crystal & symmetry & functional & remark & result \\
\hline
TiAu4Al & Cmmm & DFT-r2SCAN & - & Ti 3d orbital occupancy per atom 2.9; DOS-weighted average of E − E$_{F}$ over occupied Ti 3d states -2.61 eV; Au 5d orbital occupancy per atom 9.6; DOS-weighted average of E − E$_{F}$ over occupied Au 5d states -5.55 eV; Al 3p orbital occupancy per atom 2.6; DOS-weighted average of E − E$_{F}$ over occupied Al 3p states -4.76 eV \\
ordered YAgGe$_{0.5}$Si$_{0.5}$ & P$\bar{6}$m2 & DFT-r2SCAN & - & unscreened Drude ħω_p 2.63 eV; lowest principal unscreened plasma frequency 1.55 eV; ħω of the lowest plasmon 13.48 eV; −Re(ε)/Im(ε) at a wavelength of 633 nm 0.10; solar absorptivity of the opaque material 47 %; visible light transmittance of a 10 nm film 29 % \\
GdGeSc & I4/mmm & DFT-r2SCAN & - & principal component of the electric field gradient at the gadolinium site -4.56 ×10²¹ V/m²; Gd quadrupolar asymmetry parameter η$_{Q}$ 0.00; abs(C$_{Q}$) for Gd 140 MHz; highest ν$_{NQR}$(Gd) 70.0 MHz; principal component of the electric field gradient at the scandium site -1.54 ×10²¹ V/m²; Sc quadrupolar asymmetry parameter η$_{Q}$ 0.87 \\
CuPdRhTi & F$\bar{4}$3m & DFT-r2SCAN & - & ħω_p 3.43 eV; v$_{F}$,rms 4.06 ×10⁵ m/s; product of resistivity and mean free path 18.3 ×10⁻¹⁶ Ω m² \\
Ba$_{4}$Bi$_{3}$O$_{12}$Sr & Im$\bar{3}$m & DFT-r2SCAN & - & imaginary dielectric function ε$_{2}$ (interband only) at 3 eV 3.6; imaginary dielectric function ε$_{2}$ (interband only) at 5 eV 1.4 \\
MgV2(PO4)2 & C2/c & DFT-HSE06 & - & calculated band gap 3.18 eV \\
CoF$_{6}$InRb & C2/c & r²SCAN+U & - & conduction-band density-of-states effective mass 0.61 m_e; effective density of states at the conduction band edge at 300 K 1.2e+19 cm^-3; energy distance to the next-lowest conduction band with the same spin orientation 1.00 eV; m$_{h}$* 8.7 m_e; hole density-of-states effective mass 11 m_e; effective DOS N$_{v}$ (T = 300 K) 9.7e+20 cm^-3 \\
Mg3Si2 & P43212 & DFT-r2SCAN & elastically unstable & crystallographic density D$_{x}$ 2.29 g/cm³ \\